First-principles data

PBE gives Ni2Cd6Zn5 (space group I-43m) a volume of 17.0 Å³ per atom. GFN1-xTB (tight binding) predicts that zinc-blende Si0.5Ge0.5 (space group F-43m) has a volume of 23.1 Å³ per atom.